Simulation summary

- Ag2HfTeO6 [Fm-3m]: PET-OMat-S+D3(BJ) (machine-learned potential) bulk modulus 179 GPa
- Fe3Co3Pd4 [P3m1]: EAM (force field) bulk modulus 162 GPa
- zirconium [Fm-3m]: PBEsol bulk modulus 96 GPa [measured: Zr (hexagonal, P63/mmc): bulk modulus 91 GPa]
- ZrTi4Co [P4/mmm]: SevenNet-l3i5 (machine-learned potential) bulk modulus 133 GPa
- ScCu5 [F-43m]: PBEsol bulk modulus 140 GPa
- BaPdGa6 [P4/mmm]: PET-OMAD-S (machine-learned potential) bulk modulus 64 GPa
- Al5P2AsSb2 [Imm2]: PET-OMAD-S (machine-learned potential) bulk modulus 65 GPa
- Y3Lu3Al2N [Fmm2]: PBEsol bulk modulus 70 GPa